DFT results

When a silicon monovacancy near the interface of HfO2 with the (001) face of silicon (0.3 Å into the Si from interface 2, the lower (001) face of Si against HfO2, at a site bonded to 2 O + 2 Si) is calculated with HSE06 (remark: one site in one model; includes a wider rearrangement of the stack; not converged with the cell's size; this method missed its lab check), the effective correlation energy U (charge -1) is 0.00 eV and the effective correlation energy U (charge -2) is 0.82 eV. We ran optB88-vdW//rev-vdW-DF2 on H loss from SiH4* to give SiH3* and H* on the Si-terminated (112) facet of tetragonal-phase MoSi2 already carrying 9.7 F adatoms per nm² (1.24 nm² cell) (remark: the same calculation in rev-vdW-DF2 missed its lab check on clean surfaces' barriers; the surface itself rearranges; the barrier may be too high, as the path starts above the reactants' lowest state; the layer rearranges into a higher form than its reference, and a lower one may exist; may include a further rebuilding of the surface) and found that its activation barrier from the adsorbed reactant is 1.07 eV and its reverse activation barrier from the separately adsorbed products is 0.94 eV. We ran LAK on r2SCAN geometries on an O atom (bonded to 3 In and 1 Zn; 2.58 Å from the defect) at an O vacancy (charge +2; the missing O was bonded to 2 In, 1 Ga and 1 Zn; nearest metals In at 2.3 Å, In at 2.6 Å, Zn at 2.7 Å, Ga at 2.7 Å and In at 3.4 Å) in amorphous In-Ga-Zn-O (In:Ga:Zn = 2:3:1) (remark: such values missed their lab check; a learned potential made the glass) and found that its quadrupole coupling C_Q of ¹⁷O is -1.64 MHz. When S migration by the vacancy mechanism in theta-Al2O3 [C2/m] (path: the lowest for long-range travel along one line, on O's site, paired with a vacancy of O, charge +2) is calculated with PBEsol (remark: not checked against measurements), the migration barrier is 1.99 eV. We ran HSE06 ΔSCF on r2SCAN+rVV10 geometries on a surface Mg atom (bonded to 5 O, and to Cl of the adsorbate; 0.1 Å above the adsorbate-free surface's top heavy atom; one of 3 alike) beside intact adsorbed SiHCl3 on bare MgO(100) (coverage 0.71 per nm²) (remark: its lab check passed, but had no case like this; a bond of the surface opens) and found that its core-level Mg 2p3/2 binding-energy shift (relative to the substrate's own line) is 0.79 eV. We ran DD-r2SCAN on Pd on Zr's site in monoclinic ZrO2 [P21/c] (net spin 0 μB at charge 0 and 1 μB at charge -1) (remark: such barriers missed their lab check, and real ones can be far lower) and found that its Marcus capture barrier (electron capture at charge 0) is 1.00 eV. We ran PBEsol on the band of the bend of OH bonded to Si (mixed with the Si-O stretch of OH bonded to Si; motion of the slab's own bonds; 6 modes per cell) at the reacting site after the step O-SiMe3* + WF6 → O-WF5* + SiMe3F (earlier: SiMe3(NMe2) binds at O-H and loses NMe2 as HNMe2) on OH-terminated α-cristobalite SiO2(101) with 4.9 single Si-OH groups per nm² (1.6 nm² cell) (remark: such values missed their lab check in r2SCAN+rVV10; the product may have lower forms) and found that its harmonic wavenumber (intensity-weighted mean) is 873 cm-1. When the band of the O-H stretch of hydrogen-bonded OH bonded to two Hf (the highest in wavenumber of 3 such; one mode per cell) at the reacting site before the step O-H* + (O)2HfCl2* → (O)3HfCl* + HCl (earlier: HfCl4 binds at O-H and loses Cl as HCl, then the grafted group loses Cl as HCl to another O-H; one surface proton had also moved) on OH-terminated monoclinic HfO2(001) (7.6 bridging OH nm⁻²) (1.1 nm² cell) is calculated with rev-vdW-DF2, the mean length of the stretching bonds is 0.999 Å. When the etch step *SnF2 + HF(g) → *SnF2-F + H (on 1 O) (HF splitting its H-F bond; once the site has reacted with 2 HF) on SnO2(110) (rutile, P4_2/mnm, clean surface) (1.29 nm² cell) is calculated with rev-vdW-DF2//r2SCAN+rVV10 (remark: not checked against measurements; sensitive to the slab's thickness), the reaction energy (from the separated reactants to the product) is 0.33 eV. We ran rev-vdW-DF2 on gaseous ZrC14H28O5, the monomer of Zr2(acac)2(OiPr)6 (from the crystal with space group P-1, 1 formula unit per primitive cell) and found that its lowest harmonic wavenumber is 13 cm-1. We ran r2SCAN with HSE06 band edges on Ni_Al in InAl3As4 [P-43m] (an ordered alloy, with the pure elements as reservoirs) (remark: not checked against measurements) and found that its formation energy with Fermi level in mid gap is 1.98 eV and its most stable charge with Fermi level in mid gap is -1 e. We ran ωB97M-V/SMD//B3LYP-D4 on the third transition state in the aqueous cleavage of the Si-N bond of Si(NHSiH3)2(NH2)-NHSiH3 (a cluster model of silicon nitride) by H2PO4⁻ (3 further explicit waters, etchant at 1 mol/L, associative path; at this point: Si-N breaks) and found that its Si-N Wiberg bond order (bond to the leaving group) is 0.17, its intrinsic atomic orbital charge on the central Si is 1.77 e and its intrinsic atomic orbital charge on the leaving N is -0.99 e.